compound & space group & system & method & remark & result \\
\hline
TiN & P6$_{3}$/mmc & initial space group P63/mmc & LDA & doubtful: it includes the strain energy of another functional's geometry & ΔE relative to the B1 phase 161.2 meV per atom \\
Li2Ga2SeTe3 & C2 & - & HSE06 & - & theoretical band gap 2.6 eV \\
TiCuGaAl & Pmmm & - & r²SCAN & - & average DOS within approximately ±0.2 eV of the Fermi level 0.413 states/eV per atom; Fermi-surface average of v$_{F}$ 4.963 10⁵ m/s; isotropically averaged Drude plasma energy 4.702 eV; orientationally averaged ρλ figure of merit 13.46 10⁻¹⁶ Ω m² \\
inverse perovskite K$_{3}$AuO & - & - & LDA & - & formation energy per atom -0.8 eV per atom \\